Calculated properties

triclinic CsAlC2S2O4 (P-1) was studied in DFT (PBEsol) (remark: doubtful: the cell and its end members may not have kept one structure), where its energy relative to the composition-weighted average of CsAlC2O6 and CsAlC2S6 in their R-3 forms equals 58.93 meV per atom.